interstitial N2 molecule in a-InGaZnO of composition In:Ga:Zn = 5:1:6, at a site beside a void where it rests at charge 0 as an N2 molecule, with N bonded to no metal, and N bonded to no metal, Fermi level at the conduction band minimum, against N2 gas by HSE06 (relaxed in HSE06) (remark: a learned potential made the glass; not checked against measurements; without dispersion; one site in one model; includes a lasting rearrangement of the glass) => defect formation energy, q = 0 1.34 eV
interstitial O near the interface of monoclinic HfO2(001) on amorphous SiO2, 2.3 Å into the monoclinic HfO2 from interface 2, bonded to 3 Hf at charge 0, bonded to 3 Hf at charge -2, Fermi level at the VBM of monoclinic HfO2, against O2 molecules by r2SCAN (remark: one site in one model; the defect moves or rebonds away from this site; its depth differs with its charge; not checked against measurements) => formation energy (q = -2) 3.47 eV
CH2OH adsorbed on Ru(0001) precovered with 1.9 chd per nm², 1.59 nm² cell, chd: 1,3-cyclohexadiene by r2SCAN+rVV10//rev-vdW-DF2 (remark: the same calculation in rev-vdW-DF2 missed its lab check on clean surfaces) => formation energy (gas-phase references: CH4, H2O, H2) 0.93 eV
O at an interstitial site in amorphous In-Zn oxide (In:Zn = 5:1 at. ratio), mean over sites, Fermi level at the conduction band minimum, against ½O2 by HSE06 (relaxed in HSE06) (remark: a learned potential made the glass; not checked against measurements, and a related check on crystals missed) => defect formation energy, q = -2 -0.33 eV
Cu(CH3N(CH3)CH2C(CH3)O) adsorbed on Al/Cu-terminated η2-CuAl(001) (axes b < c < a) by rev-vdW-DF2 (remark: this method missed its lab check) => energy of formation from Cu(s), CH4(g), H2O(g), NH3(g) and H2(g) 3.29 eV
near-interface V_Si at SiO2/4H-SiC(1-100), 1.0 Å into the 4H-SiC from interface 1, at a site bonded to 3 C + 1 O, Fermi level at the VBM of 4H-SiC, against Si by r2SCAN (remark: one site in one model; includes a wider rearrangement of the stack; its rebonding leaves an atom further out short of a bond; not checked against measurements) => formation energy (q = -4) 16.98 eV
Si vacancy near the Si2N2O/Si(001) interface, 5.0 Å into the Si from interface 2, at a site bonded to 4 Si, Fermi level at the VBM of Si, against Si by r2SCAN (remark: one site in one model; a nearby site is lower; a lower state of another sort isn't counted; the carrier is trapped on other atoms nearby; not checked against measurements) => formation energy (q = -2) 4.96 eV
Cl_i in a melt-quenched a-InGaZnO4 model, dT/dt = -3 K/ps during the quench, mean over sites, Fermi level at the conduction band minimum, against ½Cl2 by HSE06 (remark: a learned potential made the glass; not checked against measurements) => defect formation energy, q = -1 -0.64 eV
interstitial H near the interface of Hf0.5Zr0.5O2/SiO2 on Si(001), 0.7 Å into the amorphous SiO2 from interface 1, the upper (001) face of Si against SiO2, bonded to 2 Si at charge +1, bonded to 1 Si at charge -1, Fermi level at the VBM of Si, against H2 molecules by r2SCAN (remark: one site in one model; its depth differs with its charge; not checked against measurements) => formation energy (q = +1) 0.72 eV
c-CH2CH2CHCHCH2CHCHCH/Ir(100) by rev-vdW-DF2 (remark: this method missed its lab check) => E_form using CH4 gas and H2 gas as references 5.28 eV
near-interface O vacancy in HfO2/SiO2/strained Si0.75Ge0.25(001) (in-plane lattice constant of Si), 2.5 Å into the amorphous SiO2 from interface 1, the upper (001) face of Si0.75Ge0.25 against SiO2, at a site bonded to 2 Si, Fermi level at the VBM of Si0.75Ge0.25, against O2 molecules by r2SCAN (remark: one site in one model; not checked against measurements) => formation energy (q = +2) 8.87 eV, formation energy (q = +1) 8.39 eV, formation energy (q = 0) 5.90 eV
CH3N(CH3)CH2CH2N(CH2)CH2 adsorbed on Co/Si-terminated CoSi2(110) by r2SCAN+rVV10//rev-vdW-DF2 (remark: the same calculation in rev-vdW-DF2 missed its lab check) => formation energy (gas-phase references: CH4, NH3, H2) 5.41 eV
CH2CH2I on (CH3)3CN-precovered Mo(110) (2.9 (CH3)3CN/nm²), 1.75 nm² cell by RPBE//rev-vdW-DF2 (remark: the same calculation in rev-vdW-DF2 missed its lab check on clean surfaces; an adsorbed state may be short-lived) => formation energy (gas-phase references: CH4, HI, H2) 2.51 eV
O at an interstitial site in amorphous In-Ga oxide (In:Ga = 1:1 at. ratio), at a site where it rests at charge 0 as a peroxide ion, with O bonded to Ga at 1.90 Å, In at 2.18 Å, In at 2.53 Å, and O bonded to In at 2.13 Å, In at 2.43 Å, Fermi level at the conduction band minimum, against ½O2 by HISS (remark: a learned potential made the glass; not checked against measurements, and a related check on crystals missed; one site in one model) => defect formation energy, q = -2 -1.96 eV
O vacancy near the interface of an amorphous HfO2 layer on a WSe2 monolayer, 4.6 Å into the amorphous HfO2 from interface 1, at a site bonded to 4 Hf, Fermi level at the VBM of monolayer WSe2, against O2 molecules by r2SCAN+rVV10 (remark: one site in one model; a lower structure may be missing; not checked against measurements) => formation energy (q = +2) 3.47 eV
an O vacancy near the interface of HfO2 on GaAs(110), 0.0 Å into the GaAs from interface 1, the upper (110) face of GaAs against HfO2, at a site bonded to 1 Ga + 1 Hf, Fermi level at the VBM of GaAs, against O2 molecules by HSE06 (remark: one site in one model; not checked against measurements) => formation energy (q = +2) 4.07 eV, formation energy (q = +1) 4.11 eV, formation energy (q = 0) 3.98 eV, formation energy (q = -1) 5.22 eV, formation energy (q = -2) 6.45 eV